tetragonal CaGaAlS4 (space group P4/nbm) | DFT-HSE06 | formation energy: -1.40 eV per atom